compound & symmetry & case & functional & remark & result \\
\hline
4H-SiC & P63mc, hexagonal & Al on the Si site, 4H polytype, charge 0, spin 1/2, on the hexagonal site of Si, about C1 symmetry, nucleus: C with 4 Si at 1.89 to 1.90 Å, 6.25 Å from the atom with the most spin & HSE & the cell is far too small for this state; sensitive to the k-mesh & local spin population from Voronoi analysis 0.049 electrons; atomic s spin population ρ_s (PAW sphere) 0.002 electrons; p-orbital spin population in the atom's PAW sphere 0.031 electrons \\
baddeleyite-type HfO2 & - & interstitial N atom complexed with Sn on the Hf site, charge +2, spin 1/2, about C1 symmetry, nucleus: Hf with 7 O at 2.06 to 2.27 Å and 1 N at 2.38 Å, 2.38 Å from the atom with the most spin & HSE & - & local spin population from Voronoi analysis -0.007 electrons; p-orbital spin population in the atom's PAW sphere -0.001 electrons; N_d↑ − N_d↓ in the atom's PAW sphere -0.007 electrons \\
hexagonal La2O3 & P-3m1 & Ge on La's site next to interstitial O, charge 0, spin 1/2, about C1 symmetry, nucleus: La with 7 O at 2.37 to 2.67 Å, 2.63 Å from the atom with the most spin & DD-PBE0 on HSE06 geometries & this charge is never the stable one & local spin population from Voronoi analysis -0.002 electrons \\
diamond cubic Si & Fd-3m, cubic & interstitial Cr atom complexed with Sn on a lattice site, charge +1, spin 5/2, about C2v symmetry, nucleus: Cr with 9 Si at 2.48 to 2.78 Å and 1 Sn at 2.84 Å, part of the defect and with the most spin & PBEsol on HSE06 geometries & - & local spin population from Voronoi analysis 3.327 electrons \\